Calculated properties

- 4H-silicon carbide (space group P6_3mc), oxygen substituting for carbon (OC), polytype: 4H, site: C (hexagonal), charge: +1, unpaired electrons: 1: HSE06 (remark: from a small supercell, whose images affect the defect strongly) minimum principal value of the onsite force-constant tensor Φ_ii of the oxygen atom 6.9 eV/Å², intermediate principal on-site spring constant k_mid of oxygen 13.7 eV/Å², on-site force constant of O along the stiffest direction 14.8 eV/Å²
- RhZn (space group Pm-3m): RPBE (remark: not checked against measurements) ballistic-limit conductance per cross-sectional area, current crossing the (001) plane 1.02 ×10¹⁵ S/m², ballistic-limit conductance per cross-sectional area, current crossing the (110) plane 0.976 ×10¹⁵ S/m², ballistic-limit conductance per cross-sectional area, current crossing the (111) plane 0.977 ×10¹⁵ S/m², direction-averaged specific Sharvin conductance 0.988 ×10¹⁵ S/m²
- free-standing (101) slab of polar orthorhombic (Pca21) HfO2 with 10 cation layers, polar c axis, bare surfaces: r2SCAN+rVV10 (remark: the same calculation in HSE06 missed its lab check; it may have no barrier to the lower form; only metastable; the k-mesh can miss a band edge) ionisation potential from the bulk valence band maximum at the positively polarised face 4.91 eV, IP (bulk VBM, P⁻ surface) 8.47 eV
- β-silicon nitride, osmium substituting for silicon (OsSi), total magnetic moment 1 μB for q = -1 and 0 μB for q = -2, metastable configuration at q = -2: HSE06 (remark: one charge is never the lowest (negative U); a lower electronic state was found; such values missed their lab check) PL FWHM (0 K, hole capture, initial charge -2) 0.50 eV
- NiAl(110) (clean surface), Sn atom (bonded to Ni of the surface) of intact adsorbed SnCl4, adsorbed at a surface density of 1.08 × 10¹⁴ per cm²: r2SCAN on r2SCAN+rVV10 geometries (remark: partly dissociated, with a bond stretched by over 18%; at best metastable, as a reacted form is lower) atoms-in-molecules (AIM) charge on Sn in the ground state 0.98 e, Bader charge of Sn with the core hole (hole charge included) 0.94 e, adsorbate Bader electron gain in the core-hole state (overstates charge transfer) 0.93
- loss of one H atom from adsorbed BH2N(CH3)2 to the Mo(110) surface, leaving BHN(CH3)2* and H*: RPBE//rev-vdW-DF2 transition-state energy relative to the adsorbed reactant 0.45 eV, transition-state energy referenced to the vapour-phase reactant -0.90 eV
- pair of neutral O and Tc atoms in vacuum, ΔE = E_pair − ΣE_atom, lowest electronic state identified: scalar-relativistic PBE0 (remark: not checked against measurements) interatomic potential energy U(r) at r = 1 Å 32.05 eV, interatomic potential energy U(r) at r = 1.1 Å 15.57 eV, interatomic potential energy U(r) at r = 1.2 Å 5.930 eV, interatomic potential energy U(r) at r = 1.3 Å 0.386 eV, interatomic potential energy U(r) at r = 1.4 Å -2.567 eV, interatomic potential energy U(r) at r = 1.5 Å -4.009 eV
- N-for-O substitution in amorphous In-Ga oxide with 3 In to every 1 Ga, at an O site with original In–O bond lengths of 2.06, 2.07 and 2.10 Å: DD-PBE0 (remark: a learned potential made the glass; not checked against measurements, and a related check on crystals missed; a single hole may be bound too weakly; one site in one model) (+/0) level's depth below the conduction band minimum 0.73 eV, (0/-) level's depth below the conduction band minimum 0.02 eV, (+/0) level relative to the valence band maximum 2.26 eV, (0/-) level relative to the valence band maximum 2.97 eV
- corundum (alumina), titanium at an interstitial site (Ti_i), each chemical potential set to the energy per atom of the pure element: HSE06 (remark: a lower state may be missing; the guest may have taken a host atom's site; a hybrid suits this metal reservoir poorly; not checked against measurements) formation energy for E_F in the middle of the band gap 3.69 eV, defect charge state q (E_F at midgap) 3 e, E_form at the VBM (q = +4) -11.27 eV, E_form at the VBM (q = +3) -8.48 eV
- pair of neutral Kr and Cd atoms in vacuum, head-on impact, CM-frame energies, lowest electronic state obtained: scalar-relativistic Hartree-Fock (remark: not checked against measurements) distance of closest approach at 1 eV 2.702 angstrom, distance of closest approach at 3 eV 2.248 angstrom, distance of closest approach at 10 eV 1.829 angstrom, distance of closest approach at 30 eV 1.498 angstrom, distance of closest approach at 100 eV 1.171 angstrom, distance of closest approach at 300 eV 0.920 angstrom
- wurtzite AlN alloyed with Sc at 33.3% of the cation sites, (0001) film biaxially strained by +3%, one Al32Sc16N48 SQS, P reversal in 48 f.u., lowest path found, path unconstrained: HSE06 on r2SCAN+rVV10 geometries calculated bandgap energy (at the transition state) 3.3 eV
- Ru-site vacancy in a-Ru50Ta50, average over sites: r²SCAN (remark: not checked against measurements; a learned potential made the glass; only 2 sites gave a value; sites were chosen for an easy hop of the host's atom) jump barrier of a neighbouring Ru atom into the vacant site 0.70 eV